Simulation summary

At the DD-PBE0 on HSE06 geometries level, an Au-on-Mg substitution in periclase (MgO) (charge 0, spin 1/2, about D4h symmetry) shows a net spin magnetization summed over all Au sites of 0.56 electrons, a net spin magnetization summed over all Mg sites of 0.00 electrons and a net spin magnetization summed over all O sites of 0.43 electrons.